Simulation summary

Calculations on an iron atom occupying a magnesium lattice site in Cd1 Mg3 Te4 (P-43m) (alloy with ordered site occupancies) with r2SCAN+rVV10 yield a nearest-neighbour Fe–Te distance, charge state +1 of 2.62 Å, a Fe dopant offset from the lattice site at q = +1 of 0.01 Å, a nearest-neighbour Fe–Te distance, charge state 0 of 2.66 Å, a Fe dopant offset from the lattice site at q = 0 of 0.01 Å, a nearest-neighbour Fe–Te distance, charge state -1 of 2.64 Å and a Fe dopant offset from the lattice site at q = -1 of 0.01 Å.